When the (110) surface of HfVO4 [I41md] (ending in O over O and HfV, from the bulk band edges) is calculated with DFT-HSE06, the electron affinity χ is 4.90 eV.
When the (10-1) surface of BaYAgSe3 [P21/m] (ending in Ba over Se, from the bulk band edges) is calculated with r²SCAN+rVV10, the electron affinity χ is 1.70 eV.
When the (110) surface of SrCaMn2O6 [Pmc21] (ending in O over half a plane of Mn and O, from the bulk band edges) is calculated with r²SCAN+U, the electron affinity χ is 4.83 eV.
We ran DFT-HSE06 on the (11-20) surface of Al4CdAs4Se [R3m] (top layer Al4CdAs4Se, then Al4CdAs4Se, from the bulk band edges) and found that its electron affinity χ is 3.55 eV.
We ran r²SCAN+rVV10 on the (510) surface of SbF5 [C2/c] (ending in F (out of 5 F) over 2 F (out of 5 F), 3 F (out of 5 F), 2 Sb, 4 F (out of 5 F) and 5 F, from the bulk band edges) and found that its electron affinity χ is 6.20 eV.
We ran DFT-HSE06 on the (102) surface of VNbO5 [P4/nmm] (top layer O (out of VO3), then O, half a layer of O, Nb, VO3, O, VO2 (out of VO3) and Nb, from the bulk band edges) and found that its electron affinity χ is 6.53 eV.
We ran DFT-HSE06 on the (0001) surface of CaAs2O6 [P-31m] (ending in half a plane of Ca over 3 O, from the bulk band edges) and found that its electron affinity χ is 0.00 eV.
When the (100) surface of MgCuLaSe3 [P21/m] (top layer Se, then Mg, from the bulk band edges) is calculated with DFT-HSE06, the electron affinity χ is 4.38 eV.
When the (001) surface of Mg5TeSe4 [I-4m2] (top layer half a layer of Te, then Mg, from the bulk band edges) is calculated with DFT-HSE06, the electron affinity χ is 4.67 eV.
We ran r²SCAN+rVV10 on the (010) surface of BaGa4Se7 [Pc] (ending in half a plane of Se over BaGaSe, from the bulk band edges) and found that its electron affinity χ is 4.04 eV.
When the (0001) surface of MnAg2TeO6 [R3] (top layer Ag, then 3 O and Mn, from the bulk band edges) is calculated with r²SCAN+U, the electron affinity χ is 3.75 eV.
We ran DFT-HSE06 on the (100) surface of CuAu-I ordered GaInAs2 (top layer InAs, then GaAs, from the bulk band edges) and found that its electron affinity χ is 4.35 eV.
We ran DFT-HSE06 on the (110) surface of BeCdS2 [Pmc21] (top layer CdBeS, then S, from the bulk band edges) and found that its electron affinity χ is 3.07 eV.
We ran DFT-HSE06 on the (001) surface of Cu2Al2Te3Se [C2] (ending in Te over Al, from the bulk band edges) and found that its electron affinity χ is 3.50 eV.
When the (100) surface of II-Nb2Ni4O9 (top layer Ni2O2, then O, from the bulk band edges) is calculated with DFT-HSE06, the electron affinity χ is 2.72 eV.
When the (021) surface of V2SrO5 [Pmmn] (top layer O, then O and V, from the bulk band edges) is calculated with r²SCAN+U, the electron affinity χ is 3.98 eV.
When the (111) surface of Cr4GeS8 [F-43m] (top layer Cr, then 4 S, from the bulk band edges) is calculated with DFT-HSE06, the electron affinity χ is 4.24 eV.
We ran DFT-r2SCAN on the (1-10) surface of Rb2UO2Cl4·2H2O [P-1] (ending in O over H, from the bulk band edges) and found that its electron affinity χ is 4.58 eV.
When the (001) surface of Al2SbAs [I-42d] (top layer half a layer of Al, then SbAs, from the bulk band edges) is calculated with r²SCAN+rVV10, the electron affinity χ is 4.01 eV.
We ran DFT-r2SCAN on the (11-20) surface of CdMg4S5 [P3m1] (top layer CdMg4S5, then CdMg4S5, from the bulk band edges) and found that its electron affinity χ is 3.52 eV.
We ran DFT-HSE06 on the (100) surface of FeLaCaSbO6 [P1] (top layer O, then O, O and CaLaFeSb, from the bulk band edges) and found that its electron affinity χ is 2.03 eV.
We ran r²SCAN+U on the (10-11) surface of huntite-type LaFe3B4O12 (top layer O, then O and Fe, from the bulk band edges) and found that its electron affinity χ is 4.66 eV.
When the (10-2) surface of LaSc3B4O12 [C2/c] (top layer half a layer of B4O12, then LaSc3, from the bulk band edges) is calculated with DFT-HSE06, the electron affinity χ is 2.03 eV.
We ran DFT-HSE06 on the (01-12) surface of Al2S3 [R-3c] (top layer S, then Al, from the bulk band edges) and found that its electron affinity χ is 3.44 eV.
We ran DFT-r2SCAN on the (010) surface of ReLiO4 [P-1] (top layer half a layer of O, then LiO (out of Li2ReO2), Re, O and O, from the bulk band edges) and found that its electron affinity χ is 3.84 eV.
We ran r²SCAN+U on the (010) surface of SrFe(PO4)F2 [P21/c] (ending in O over Sr, from the bulk band edges) and found that its electron affinity χ is 3.70 eV.
We ran r²SCAN+rVV10 on the (0001) surface of ZrS2 [P63mc] (top layer S, then Zr, from the bulk band edges) and found that its electron affinity χ is 5.27 eV.
When the (010) surface of SnP4O12 [Pbcn] (top layer SnP2O4, then 2 O, from the bulk band edges) is calculated with DFT-HSE06, the electron affinity χ is 3.93 eV.
When the (001) surface of PtCuSr3O6 [C2/c] (top layer O, then SrCu, from the bulk band edges) is calculated with DFT-r2SCAN, the electron affinity χ is 2.72 eV.
We ran DFT-r2SCAN on the (110) surface of diopside (CaMgSi2O6) [C2/c] (ending in O over Mg, from the bulk band edges) and found that its electron affinity χ is 1.78 eV.
We ran DFT-HSE06 on the (01-12) surface of ilmenite-type MgSiO3 (top layer O, then O and Mg, from the bulk band edges) and found that its electron affinity χ is -0.20 eV.
When the (001) surface of WY3O7 [C2221] (top layer Y2O3, then 2 O, from the bulk band edges) is calculated with r²SCAN+U, the electron affinity χ is 1.66 eV.